Computed values

| crystal | space group | theory | remark | relative energy vs. I4/mmm ordering [meV atom⁻¹] |
|---|---|---|---|---|
| Mg4Pd3Cu | Pmmm | optPBE-vdW | doubtful: it includes the strain energy of another functional's geometry | -0.479 |
| Pt3Pd9Hf2Sc2 | C2/m, No. 12 | WC | doubtful: it includes the strain energy of another functional's geometry | -0.038 |
| In4Rh6NbTi | Pmmm, No. 47 | SevenNet-l3i5 (machine-learned potential) | - | -1.272 |
| Y4Sb3Bi | Cmmm, No. 65 | PET-OMat-S (machine-learned potential) | - | -1.193 |